MACE-MPA-0 (machine-learned potential) run on Zn4Se3S (Pm-3m) finished: modulus of rigidity (Hill average) = 36.28 GPa, VRH Young's modulus = 93.37 GPa, c11 = 115.7 GPa, c12 = 51.66 GPa, c44 = 39.42 GPa, Hill-averaged Poisson ratio = 0.287
CHGNet 0.3.0 (machine-learned potential) run on ScTiBiAlO6 (R3, #146), ε_biax = -0.8% in the (0001) plane finished: volume per atom = 11.7 A^3/atom
PBEsol run on tetragonal MgF2 (remark: doubtful) finished: ⟨dNN⟩ = 1.989 Å
r2SCAN0 run on Ga4P2AsSb (Pmm2, #25), (100) in-plane biaxial strain of +2%, no out-of-plane cell relaxation finished: calculated band-gap energy = 1.58 eV
rev-vdW-DF2 run on SnPbSTe (Pmn21, #31) finished: directional harmonic mean hole mass ⟨1/mh*⟩⁻¹ = 0.127 mₑ
r2SCAN run on HfTiRu2O8 (P2/m, #10), uniaxial strain ∥ [100]: -1.2% (remark: doubtful: the average over energy may be far from the value at the Fermi level itself, and can even change the other way) finished: density of electronic states g(E) within roughly 0.4 eV on either side of the Fermi level = 0.625 states/eV per atom
r2SCAN run on WSSe, ultrathin sheet, uniaxially strained by +4% along a shortest lattice vector, transverse dimensions unchanged finished: E_vac − E_VBM = 5.51 eV
LDA run on ordered Sc0.75In0.25N (Pm-3m, #221) finished: volume per atom = 11.3 A^3/atom
MACE-MPA-0 (machine-learned potential) run on YSc2GaN4 (P4/mmm) finished: modulus of rigidity (Hill average) = 109.2 GPa, VRH Young's modulus = 272.2 GPa, c11 = 329.1 GPa, c12 = 65.09 GPa, c13 = 116.6 GPa, c33 = 364.4 GPa
PBE run on GaTe, ultrathin sheet, same cell size and shape as GaSe finished: electron affinity (EA) = 3.68 eV
PBE run on RuNiSi4 (R-3m, #166) finished: volume per atom = 14.5 A^3/atom
PBEsol run on Sc4N3F3 (C2, #5) finished: calculated band-gap energy = 1.85 eV
PET-OMAD-S+D3(BJ) (machine-learned potential) run on Ba4ZrTiSn2O12 (I4/mmm, #139), ε_biax = +1% in the (100) plane finished: volume per atom = 13.7 A^3/atom
r2SCAN run on LaPd2Ge2 (I4/mmm) finished: volume per atom = 19.5 A^3/atom
PET-OMat-S (machine-learned potential) run on BaMgTa2N4 (I-4m2, #119) finished: softest optical mode frequency at q = 0 (negative if unstable) = -285.5 1/cm
PBE run on ordered Hf0.25Zr0.75O2 (Pmm2, #25) finished: heat of formation = -3.45 eV/atom